When a two-dimensional (2D) nanosheet of ordered In0.75Ga0.25Te is calculated with r²SCAN (remark: doubtful), the EA is 3.98 eV.

We ran rVV10 on a sheet of ScGe2SbS5 [P3m1] (1 layer) (remark: doubtful) and found that its EA is 4.54 eV.

When the (11-20) face of rhombohedral ordered ZnSe0.2Te0.8 [R3m, no. 160] (6.4 Å slab) is calculated with GGA-PBEsol, the EA is 3.77 eV.

When a two-dimensional (2D) nanosheet of ZrS2 (biaxial strain ε∥ = -0.75%) is calculated with GGA-PBEsol, the EA is 5.39 eV.